Calculated properties

tetragonal AuAgSn4 in P4/mmm, tetragonal by r²SCAN => cell volume per atom 25 Å³ per atom
tetragonal NpAu2Ge2 in I4/mmm, tetragonal, +0.75% uniaxial strain along [100] by PBEsol (remark: not the ground state) => spin polarization near the Fermi level 85.04 %, largest atomic spin magnetic moment 3.818 μ_B, E_strain -0.080 meV atom⁻¹, applied uniaxial stress (σ > 0 for tension) 0.471 GPa
orthorhombic Rb2Ag2SnSe4 in C222, orthorhombic by PBEsol => cell volume per atom 30 Å³ per atom
rhombohedral In4BaAs2 in R-3m, rhombohedral by WC => N(E) within ~0.2 eV of EF 0.469 states/eV per atom
γ-MoC in P-6m2, +1% uniaxial strain along [1-100] by HSE06 => N(E) within ~0.2 eV of EF 0.158 states/eV per atom, avg. Fermi velocity vF 6.252 10⁵ m/s
tetragonal Na3MoO4 in I-42m, tetragonal by HSE06 (remark: doubtful: it includes the strain energy of another functional's geometry) => heat of formation -1.9 eV/atom
Ni5GaP in P4/mmm, -2% biaxial strain in the (100) plane by LDA => cell volume per atom 11 Å³ per atom
orthorhombic LiTaSe3 in Pnma, orthorhombic by r²SCAN (remark: doubtful: it includes the strain energy of another functional's geometry) => heat of formation -0.9 eV/atom
hexagonal Ti4SnC2Se in P-6m2, hexagonal, at 5 GPa by PBEsol => computed band-gap energy 0.0 eV
tetragonal In3Sb2As in I4/mmm, tetragonal, +1.6% uniaxial strain along [110], other dimensions held by MS-PBEl => N(E) within ~0.2 eV of EF 0.572 states/eV per atom
Mn5Fe2Ni7 in P4/mmm, +1.2% biaxial strain in the (001) plane by SevenNet-l3i5 (machine-learned potential) => E_strain 1.459 meV atom⁻¹, average of the two in-plane principal stresses (tension taken as positive) 1.670 GPa
cubic CrAu3 in Pm-3m, cubic, +2% biaxial strain in the (001) plane, other dimensions held by r²SCAN => average of the two in-plane principal stresses (tension taken as positive) 5.120 GPa
Ba2CoNi3P8 in P-4m2 by LDA => N(E) within ~0.4 eV of EF 0.454 states/eV per atom
tetragonal AgLiCdSiSe4 in I-4, tetragonal by PBEsol => lowest optical phonon frequency at Γ (imaginary shown as negative) 35.63 cm^-1
orthorhombic Au6InSn in Cmmm, orthorhombic by LDA => N(E) within ~0.2 eV of EF 0.330 states/eV per atom
CaVB3O7 in Cmme by r²SCAN => largest atomic spin magnetic moment 1.860 μ_B
trigonal ordered In0.5Al0.5BP2 in P3m1, trigonal, -4.5% biaxial strain in the (0001) plane by PET-MAD-S 1.6 (machine-learned potential) => cell volume per atom 16 Å³ per atom
orthorhombic TiSiGe in Fdd2, orthorhombic, +1% uniaxial strain along [100] by LDA => N(E) within ~0.2 eV of EF 0.349 states/eV per atom, applied uniaxial stress (σ > 0 for tension) 2.485 GPa
Ag2GeTe3 in Cmc21, -4.5% biaxial strain in the (100) plane by HSE06 => computed Eg^dir 0.807 eV, E_strain 25.85 meV atom⁻¹, average of the two in-plane principal stresses (tension taken as positive) -2.630 GPa
rhombohedral Ga5B2P4Sb3 in R3m, rhombohedral by MACE-MPA-0 (machine-learned potential) (remark: without LO-TO splitting) => highest-frequency Γ mode without LO–TO splitting 467 cm^-1
orthorhombic Sr4TiCoO8 in Cmmm, orthorhombic, at 4 GPa by PBEsol => net spin moment 0.1 μ_B/atom
cubic HfFe2Al in Fm-3m, cubic, +1% uniaxial strain along [110] by SevenNet-0 (machine-learned potential) => E_strain 0.725 meV atom⁻¹, applied uniaxial stress (σ > 0 for tension) 1.613 GPa
Mg3Co4Ga in P4/mmm by LDA (remark: doubtful: it includes the strain energy of another functional's geometry) => heat of formation 0.0 eV/atom
monoclinic Ag2HgSiSTe3 in Cm, monoclinic by mBJ => computed band-gap energy 1.0 eV